DFT results

BEEF-vdW on rescaled rev-vdW-DF2 geometries gives substitutional Pt at the Al site 2.2 Å below the Al/Ir-terminated IrAl(110) surface (remark: the same calculation in rev-vdW-DF2 missed its lab check on pure metals) a substitutional formation energy E_form (Pt supplied by solid platinum, Al removed to solid aluminum) of 3.10 eV and a segregation energy relative to the equivalent site 4.4 Å below the surface (negative if this site is favored) of -0.29 eV.
r2SCAN meta-GGA gives H-decorated O vacancy near the interface of amorphous Al₂O₃ on amorphous InGa₃Zn₂O₈ (0.3 Å into the amorphous InGa3Zn2O8 from interface 1) (remark: one site in one model; includes a wider rearrangement of the stack; a lower structure may be missing; the passivant doesn't stay bonded at the defect; its depth differs with its charge; not checked against measurements) a binding energy of H relative to a free H atom (positive if bound), charge state +2 before and after binding of 0.82 eV, a hydrogen binding energy (positive when bound, relative to the free atom) for EF at the top of the valence band of amorphous InGa₃Zn₂O₈ of 4.78 eV, a binding energy with respect to atomic H (positive = exothermic binding) at EF = EV + Eg/2 of amorphous InGa₃Zn₂O₈ of 3.93 eV and an energy required to remove the H atom to a free atom, with the Fermi level at the CBM of amorphous InGa₃Zn₂O₈ of 3.07 eV.
r2SCAN+rVV10 gives the reaction HCl(g) → HCl(surface, split or whole) on hydroxylated rutile SnO2(110), with 4.7 terminal OH and 4.7 bridging OH per nm², after adsorbing 4.7 HCl per nm² (1.29 nm² cell) (remark: not checked against measurements; sensitive to the slab's thickness) a cumulative average reaction energy up to this coverage, starting from zero of -1.08 eV and an average reaction energy from 3.1 per nm² to this coverage of -1.06 eV.
HSE06 hybrid DFT gives an interstitial gold atom in α-quartz silica (in its lowest form at each charge) (remark: a doubtful state; it may have changed its form; not checked against measurements) a Fermi level above EV at which the stable charge state changes between +1 and -1, with +2% biaxial strain in the (001) plane of 4.444 eV.
RPBE//rev-vdW-DF2 predicts that CH₃NC(CH₃)O* + O* -> CH₃C(O)NCH₂* + OH* on Ir (111) has an activation energy relative to the separately adsorbed reactants of 1.76 eV.
HSE06 hybrid DFT predicts that polar orthorhombic (Pca21) Hf₀.₇₅Zr₀.₂₅O₂ with Sr on 6.25% of the cation sites and compensating vacancies on 3.12% of the O sites (stress-free, one quasi-random Hf23Zr7Sr2O62 cell) (remark: not checked against measurements) has an a-axis lattice constant of 5.277 Å, a b-axis length of 5.048 Å and a c-axis lattice constant of 5.117 Å.
rev-vdW-DF2 predicts that the bond-breaking step that turns adsorbed CH₃CH(CH₃)NC(CH₃)N into adsorbed CH₃CH(CH₂)NC(CH₃)N plus hydrogen adatom on Al/Co-terminated CoAl(110) has a dTS(C-H), breaking bond of 1.47 Å, an imaginary frequency of the transition state (magnitude, rigid slab) of 950 cm⁻¹, a transition-state net Bader charge of the adsorbate of -1.66 e and a zero-point vibrational energy correction to the forward reaction barrier of -0.16 eV.
LAK on r2SCAN geometries gives an In atom (neighbours O at 2.02, 2.02, 2.10 and 2.21 Å; H at 2.12 Å; nearest metal Zn at 2.93 Å; 2.12 Å from the defect) at an O vacancy holding two H (charge +1; as two H on metals; the missing O was bonded to 2 In, 1 Ga and 1 Zn; nearest metals In at 2.1 Å, Zn at 2.2 Å, Ga at 2.3 Å, In at 2.7 Å and Zn at 3.1 Å) in amorphous InGaZnO4 (remark: a learned potential made the glass; the structure isn't a minimum in HSE06; this form is never the stable one in HSE06) a local s spin magnetization inside the PAW sphere of -0.005 electrons, an α minus β p-electron population in the atom's PAW sphere of -0.003 electrons and a d contribution to the atomic spin moment inside the PAW sphere of 0.006 electrons.
HSE06 on r2SCAN geometries predicts that an O atom (bonded to 2 Ga and 1 Zn at 1.84 to 2.02 Å) in amorphous Ga-Zn-O with Ga:Zn = 1:1 (defect-free, quenched sample 2) (remark: such values missed their lab check; a learned potential made the glass) has a C_Q(¹⁷O) of 5.53 MHz.
LAK on r2SCAN geometries predicts that an H atom (neighbours Zn at 1.71 Å (which has 3 O), Zn at 1.72 Å (4 O); nearest O at 2.35 and 2.70 Å) at an O vacancy holding two H (charge +1; as two H on metals; the missing O was bonded to 4 Zn; nearest metals Zn at 1.8 Å, Zn at 1.9 Å, Zn at 2.3 Å, Zn at 2.4 Å and Zn at 3.1 Å) in amorphous In-Zn oxide (In:Zn = 1:5) (remark: a learned potential made the glass; the structure isn't a minimum in HSE06; this form is never the stable one in HSE06) has a local s spin magnetization inside the PAW sphere of 0.117 electrons.
HSE06 (partly with r2SCAN force constants) + T-matrix and Boltzmann transport predicts that boron incorporated on the carbon sublattice in 3C-silicon carbide (F4̄3m, No. 216) (charge -1, no free-carrier scattering, 1e20 defects/cm³) (remark: the same calculation in r2SCAN missed its lab check on dopants that give free carriers; the defect's scattering is probably a little low; the change in the bonds probably reaches beyond the atoms calculated) has an avg. phonon-defect scattering rate (ΔIFC only, f = 2 THz) of 0.013 ns⁻¹, an avg. phonon-defect scattering rate (ΔIFC only, f = 3 THz) of 0.068 ns⁻¹, an avg. phonon-defect scattering rate (ΔIFC only, f = 4 THz) of 0.23 ns⁻¹, an avg. phonon-defect scattering rate (ΔIFC only, f = 6 THz) of 1.6 ns⁻¹, an avg. phonon-defect scattering rate (ΔIFC only, f = 8 THz) of 10 ns⁻¹ and an avg. phonon-defect scattering rate (ΔIFC only, f = 12 THz) of 20 ns⁻¹.
LAK on r2SCAN geometries gives an O atom (bonded to 1 In and 3 Zn at 1.88 to 2.28 Å) in amorphous In-Zn-O with In:Zn = 1:3 (defect-free, quenched sample 3) (remark: such values missed their lab check; a learned potential made the glass) a C_Q(¹⁷O) of 2.89 MHz.
scalar-relativistic r2SCAN gives an isolated pair of neutral K and Bi atoms (lowest electronic state found) a highest occupied molecular orbital energy at a separation of 0.7 Å of -3.72 eV, a highest occupied molecular orbital energy at a separation of 0.8 Å of -2.83 eV, a highest occupied molecular orbital energy at a separation of 0.9 Å of -3.47 eV, a highest occupied molecular orbital energy at a separation of 1 Å of -4.33 eV, a highest occupied molecular orbital energy at a separation of 1.1 Å of -4.27 eV and a highest occupied molecular orbital energy at a separation of 1.2 Å of -4.16 eV.
RPBE gives interstitial H at the Σ5 (310)[001] symmetric tilt grain boundary in fluorite CoSi2 (1.12 solute atoms per nm²) (remark: not checked against measurements; a lower structure may exist) a segregation energy at the most favorable site relative to the corresponding bulk CoSi₂ site, negative if segregating of -0.70 eV.
r2SCAN meta-GGA gives an interstitial nitrogen atom in m-hafnium oxide (net spin 1 μB at charge 0 and 0 μB at charge -1) (remark: such values missed their lab check) an emission linewidth at 0 K for electron capture by the 0 charge state of 0.52 eV.
r2SCAN meta-GGA gives a knocked-on aluminum atom in alumina (corundum structure, bonded to 6 O, 190-atom cell at 0 K, kicked about 3° off [10-10], 37° from pointing at a bonded neighbour, on a line that passes 0.6 Å from the Al atom 2.7 Å ahead, one trajectory after a recoil of 88.7 eV) (remark: not checked against measurements) an excess energy of the relaxed damaged cell over the undamaged cell of 7.78 eV.
GGA-PBEsol gives polar orthorhombic (Pca21) HfO₂ with Ca on 3.12% of the cation sites and compensating vacancies on 1.56% of the O sites ((001) film at 0% biaxial strain, one quasi-random Hf31CaO63 cell) (remark: not checked against measurements) a theoretical energy gap (counting any defect levels) of 3.6 eV.
r2SCAN with a full core hole predicts that an O atom (neighbours Zn at 1.99 Å (which has 4 O), In at 2.12 Å (5 O), In at 2.16 Å (5 O)) in amorphous multicomponent oxide with In, Ga and Zn cations in a mole ratio of 5:1:6 (defect-free, quenched sample 2, 1 eV broadening, energy scale calibrated to ZnO's measured peak) (remark: not checked against measurements; a learned potential made the glass) has an O K-edge absorption intensity at the top of peak 1 of 4 (as a cross section) of 0.97 Mb, a cross section at the 2nd of 4 maxima in the O K-edge NEXAFS of 0.66 Mb, an O K-edge NEXAFS cross section at the 3rd of 4 maxima of 0.68 Mb and a σ_peak (O K-edge, peak 4 of 4) of 0.46 Mb.
transition-state theory on optB88-vdW//r2SCAN+rVV10 gives the reaction N-H* + HfCp(NMe2)3 → N-Hf(C5H5)(NMe2)2* + HNMe2 (HfCp(NMe2)3 = (cyclopentadienyl)tris(dimethylamido)hafnium) at a full inhibitor layer of benzenethiol (bound by PhSH + NH2* → C6H5S* + NH3; 3.4 per nm²) on amorphous Si3N4 with 4.3 NH2 and 4.3 NH per nm² (1.16 nm² cell, gas at 10 Pa) (remark: not checked against measurements; from a constrained structure, not a true saddle; its edge-sharing tetrahedra may be unusually reactive; one patch of a glass that a learned potential made; the final products' energy is unknown; the slab has a lower form; with estimated vibrations) a log10(r_net / s⁻¹) per site at 150 °C, competing reactions neglected of -80.0, a log10(r_net / s⁻¹) per site at 250 °C, competing reactions neglected of -65.6 and a log10(r_net / s⁻¹) per site at 350 °C, competing reactions neglected of -55.7.
r2SCAN-D4//ωB97X-D3(BJ) predicts that the gas-phase ion-pair formation e⁻ + IrCp(C2H4) → Ir(C2H4)⁺ + Cp⁻ + e⁻ (remark: not checked against measurements) has a 0 K thermochemical threshold energy of 9.69 eV.
transition-state theory on r2SCAN+rVV10 predicts that the reaction Hf(NMe2)4 → C8H23HfN4* + H* (by C-H scission; Hf(NMe2)4 = tetrakis(dimethylamido)hafnium) at a full inhibitor layer of butanal (bound by butanal → C4H7O* + ½ H2; 5.9 per nm²), less one molecule per cell, on bare (110) face of molybdenum (1.54 nm² cell, gas at 10 Pa) (remark: not checked against measurements; a product has no bond to the surface, and might desorb; assumes that the H is carried off; with estimated vibrations) has a log10(r_net / s⁻¹) per site at 150 °C, competing reactions neglected of -21.5, a log10(r_net / s⁻¹) per site at 250 °C, competing reactions neglected of -18.5 and a log10(r_net / s⁻¹) per site at 350 °C, competing reactions neglected of -16.5.
optB88-vdW//rev-vdW-DF2 gives the reaction H2O* → OH* + H* on Ru/Si-terminated CsCl-type RuSi(110) (remark: not checked against measurements) a reaction energy with each species adsorbed separately of -0.34 eV.
r2SCAN meta-GGA predicts that zinc-blende SiC (3C, F-43m) with 6.25% As substitution on the Si sublattice (3.0×10²¹ dopants/cm³) (periodic array of neutral dopants, at the undoped r2SCAN lattice, no spin-orbit coupling) (remark: the same calculation in HSE06 missed its lab check) has an EF − EV of 2.647 eV, an electron Drude effective mass of 0.426 mₑ and an unscreened plasma frequency of 3.13 eV.
HSE06 (relaxed in HSE06) gives N_O in amorphous In-Ga-Zn-O (In:Ga:Zn = 2:3:1) (at an O site originally bonded to Ga at 1.87 Å, Ga at 2.04 Å, In at 2.26 Å, In at 2.41 Å) (remark: a learned potential made the glass; not checked against measurements, and a related check on crystals missed; one site in one model; may include the glass's own relaxation) a correlation energy U of 0.01 eV.
ωB97M-V//ωB97X-D3(BJ) predicts that the gas-phase dissociation SiH3(CH2tBu)⁺ → SiH3 + CH2tBu⁺ (rearranged) (remark: not checked against measurements) has a fragmentation energy at 0 K of 0.61 eV.
harmonic transition-state theory on RPBE//rev-vdW-DF2 predicts that the reaction Ni(acac)2* → Ni(CH3C(O)CC(CH3)O)(acac)* + H* on Al/Ni-terminated NiAl(110) precovered with 21.9 Ni per nm² (1.64 nm² cell, acac: acetylacetonate) (remark: the surface itself rearranges; may include the slab's own magnetism; the program warned about an electronic state; may be too fast, as any rise to the separated fragments isn't counted) has a log10 γ at 300 °C, γ = reaction probability per gas-surface collision of -18.1.
ωB97M-V//ωB97X-D3(BJ) predicts that the gas-phase dissociative ionization e⁻ + AlMe2Ph → AlMePh⁺ + CH3 + 2 e⁻ (remark: not checked against measurements) has a 0 K thermochemical threshold energy of 9.62 eV.
LAK ΔSCF on r2SCAN geometries predicts that an O atom (neighbours Zn at 1.96 Å (which has 4 O), Zn at 2.02 Å (5 O), In at 2.13 Å (6 O), In at 2.16 Å (6 O)) in amorphous multicomponent oxide with In, Ga and Zn cations in a mole ratio of 5:1:3 (defect-free, quenched sample 2) (remark: not checked against measurements; a learned potential made the glass) has an O 1s core-level shift (CLS) from the mean O binding energy in the pristine film of -0.13 eV.
optB88-vdW//rev-vdW-DF2 gives the reaction AlH(CH3)2Cl* → Al(CH3)2Cl* + H* on Al/Sc-terminated Al3Sc(111) (remark: the same calculation in rev-vdW-DF2 missed its lab check) a forward barrier Ea,fwd, referenced to the adsorbed reactant of 0.12 eV.
r2SCAN+rVV10 predicts that a vacuum-separated ZrO₂ (1̄11) slab containing 2 cation layers and constructed from the monoclinic structure (space group P21/c) (in-plane lattice relaxed, with areas as cut, bare) (remark: not checked against measurements) has an average bond length in cation layer 1 from the surface (averaged over both surfaces) of 2.111 Å.
HSE06 at r2SCAN's lattice gives aluminum incorporated on the lanthanum sublattice in hexagonal lanthanum oxide (P3̄m1, No. 164) (charge 0, C3 but nearly C3v symmetry, local vibrational mode: the 2nd highest of 3, mostly of atoms other than the defect's Al) (remark: its lab check passed, but had no case like this) a harmonic wavenumber ν̃ of 664 cm⁻¹.
GGA-PBEsol predicts that polar orthorhombic (Pca21) Hf₀.₅Zr₀.₅O₂ with Gd on 12.5% of the cation sites and compensating vacancies on 3.12% of the O sites ((111) film at +2% biaxial strain, one quasi-random Hf14Zr14Gd4O62 cell, single domain, axis 1 the long one and 3 along the polarization as counted from fluorite) (remark: not checked against measurements; the polar phase is strongly distorted) has a piezoelectric coefficient e31 of -0.21 C m⁻², a piezoelectric coefficient e32 of -1.68 C m⁻², a piezoelectric coefficient e15 of 0.00 C m⁻² and a piezoelectric coefficient e24 of 1.06 C m⁻².